{"compound": "strontium peroxide (SrO2)", "space_group": "Cmcm", "method": "HSE", "theoretical energy gap [eV]": 4.4}
{"compound": "YPdSi2", "space_group": "R-3m", "method": "vdW-DF3-opt1", "cell volume per atom [Å³ per atom]": 18}
{"compound": "Cu2MgSnSSe3", "space_group": "Cm", "system": "on the lattice of Cu2CdSnSSe3", "method": "AM05", "remark": "doubtful: the gap is so narrow that the bands may be crossed or inverted", "theoretical energy gap [eV]": 0.0}
{"compound": "CsZnInBr2Cl4", "space_group": "C2", "method": "HSE", "highest Gamma-point phonon wavenumber of the calculated cell [1/cm]": 268.1, "enthalpy of mixing ΔH_mix from the P312 end members CsZnInCl6 and CsZnInBr6 [meV per atom]": -0.401}
{"compound": "WNbC2", "space_group": "R3m", "method": "r²SCAN", "lowest Γ-point phonon frequency excluding acoustic modes (imaginary reported as negative) [1/cm]": 157.8}
{"compound": "XA-type Mn2FeAl", "method": "HSE12", "remark": "doubtful", "longitudinal sound velocity vl (polycrystalline) [km s⁻¹]": 5.299, "aggregate shear-wave velocity VS [km s⁻¹]": 3.071, "θD from the mean sound velocity [K]": 406.1}
{"compound": "CuHg2ScSe4", "space_group": "I-4", "method": "SevenNet-l3i5 (machine-learned potential)", "shear modulus (VRH average) [GPa]": 11.98, "polycrystalline Young's modulus (Hill) [GPa]": 33.03, "elastic constant C11 [GPa]": 54.33, "elastic constant C12 [GPa]": 40.76, "elastic constant C13 [GPa]": 40.31, "elastic constant C33 [GPa]": 56.70}
{"compound": "CaPtLi2", "space_group": "P4/mmm", "method": "MACE-MPA-0 (machine-learned potential)", "formation enthalpy [eV per atom]": -0.4}